First-principles data

Compound  Space group  System  Theory  Remark  Result
AuAl$_{2}$ (purple gold)  Fm-3m, #225  isolated [110] wire in vacuum, 1.49 nm in diameter,, 41 atoms per repeat, as Al27Au14  r2SCAN  partly reconstructed from the ideal cut  mean change in bond length on relaxing from the ideal cut -1.2 %; largest distance between nuclei across the wire 13.6 Å
Ga-Zn-O in the amorphous phase (Ga:Zn at. ratio 1:1)  -  O atom (neighbours Ga at 1.91 Å (which has 5 O), Zn at 2.01 Å (5 O), Zn at 2.06 Å (4 O), Zn at 2.07 Å (4 O); 2.72 Å from the defect) at an O vacancy (charge 0; the missing O was bonded to 2 Ga and 1 Zn; nearest metals Ga at 1.5 Å, Ga at 1.6 Å, Zn at 2.3 Å, Zn at 3.3 Å and Ga at 3.6 Å)  r2SCAN  not checked against measurements; a learned potential made the glass; with the core hole its sign may differ  initial-state O 1s binding-energy shift (relative to its element's mean in the defect-free film) -0.13 eV; initial-state O 1s binding-energy shift (relative to the same atom without the defect) 0.32 eV
diamond-cubic germanium  Fd-3m, #227  Tc$_\text{Ge}$, net spin 1 μB at charge 0 and 0 μB at charge -1  HSE06  such values missed their lab check  emission width at 0 K (electron capture at charge 0) 0.08 eV
clean Cu(100) surface  -  O atom (bonded to C, and to Cu of the surface; accepting an H bond from O) of intact adsorbed acetylacetone (enol), coverage 0.99 per nm²  r²SCAN ΔSCF on r²SCAN+rVV10 geometries  not checked against measurements  core-level O 1s binding-energy shift (relative to O bonded to C in gaseous Hacac, after adding the adsorbate-free surface's work function) -1.87 eV; initial-state part of the O 1s shift (relative to O bonded to C in gaseous Hacac, after adding the adsorbate-free surface's work function) 1.04 eV; final-state (screening) part of the O 1s shift (relative to O bonded to C in gaseous Hacac, after adding the adsorbate-free surface's work function) -2.91 eV
clean Pt(111) surface  -  surface Pt atom (bonded to 9 Pt, and to Ga of the adsorbate; level with the adsorbate-free surface's top heavy atom; one of 3 alike) beside the adsorbed product of the step GaMe3 → GaMe2* + Me*, coverage 0.94 per nm²  r²SCAN on r²SCAN+rVV10 geometries  the program warned about the relaxation's electronic state; the product may have lower forms  Bader charge of Pt (ground state) -0.14 e; Bader charge of Pt (with the core hole, counting its charge) -0.06 e
t-hafnium dioxide  -  Sr$_\text{Hf}$  r2SCAN  this charge state isn't settled  distance from the Sr atom to its nearest neighbour, O (charge 0) 2.35 Å; displacement of the Sr atom from the lattice site (charge 0) 0.11 Å
gaseous PtCl3  -  name: platinum trichloride  G0W0@ωB97X-D3(BJ)//ωB97X-D3(BJ)  not checked against measurements  binding energy of occupied level 7 (counted from the highest, with levels of like energy grouped) 11.8 eV; binding energy of occupied level 8 (counted from the highest, with levels of like energy grouped) 11.8 eV; binding energy of occupied level 9 (counted from the highest, with levels of like energy grouped) 12.5 eV; binding energy of occupied level 10 (counted from the highest, with levels of like energy grouped) 12.8 eV; binding energy of occupied level 11 (counted from the highest, with levels of like energy grouped) 13.2 eV; binding energy of occupied level 12 (counted from the highest, with levels of like energy grouped) 13.2 eV
unsupported 6-cation-layer (001) slab cleaved from ferroelectric o-HfO$_{2}$ (Pca21)  -  polar axis c, 1×2 cell, with 2 × (OH⁻ added on the positive face and H⁺ added on the negative face), doped with 1 Be for Hf and 1 O vacancy per 52 Å² cell, dopants in the middle layers  one-shot HSE06 on r²SCAN+rVV10 orbitals and geometries  not checked against measurements; includes a rearrangement of a face  solution energy (taking up wurtzite BeO and giving off monoclinic HfO2) 1.081 eV per Be